DFT results

crystal & space group & functional & remark & result \\
\hline
orthorhombic ThZr2Ge2N & #59 & r2SCAN meta-GGA & - & bulk modulus B_0 147 GPa \\
orthorhombic Ni3Os2Al6 & #71 & r2SCAN meta-GGA & - & net spin moment 0.00 μB per atom \\
MnFe3Pd5 & C2 & r2SCAN meta-GGA & the magnetic order is undecided & net spin moment 0.66 μB per atom \\
orthorhombic Ti2AlGeSi2 & #38 & r2SCAN meta-GGA & - & density 4.66 g/cc; energy relative to competing phases 10 meV/atom; E_coh 4.89 eV/atom; density of states at the Fermi level 0.33 per eV per atom \\